DFT results

Formula  Space group  Case  Theory  Remark  Result
the reaction HCOOH* + I* → HCOO* + HI* on Mo(111)  -  -  optB88-vdW//rev-vdW-DF2  not checked against measurements  ΔE_r (each adsorbed species calculated separately) 1.38 eV
tetragonal Os2Al3 intermetallic  #139  Al-site vacancy, crystallographic site with 2 equivalent positions per conventional cell, site point group 4/mmm (D_4h)  RPBE + dilute-defect thermodynamics with r²SCAN vibrations  the same calculation in r2SCAN missed its lab check on diffusion in compounds; uses lower magnetic states in which it wasn't relaxed  log10 c_eq (per lattice site) at 400 °C, stoichiometric composition -25.6; log₁₀ of the thermal-equilibrium defect concentration per lattice site at 400 °C for an 0.2 at.% Al excess -28.7; log₁₀ of the thermal-equilibrium defect concentration per lattice site at 400 °C for an 0.2 at.% Os excess -22.4